Q: What does PBEsol on HSE06 geometries give for Cd on Ga's site next to Zn on Ga's site in zinc-blende GaP [F-43m] (charge -1, spin 1/2, about Cs symmetry, nucleus: Zn with 4 P at 2.34 to 2.39 Å, part of the defect, 2.36 Å from the atom with the most spin) (remark: the isotropic part lacks core polarization)?
A: The isotropic ⁶⁷Zn hyperfine coupling a is -5.91 MHz and the axial ⁶⁷Zn hyperfine coupling b (A∥ = a + 2b) is 2.43 MHz.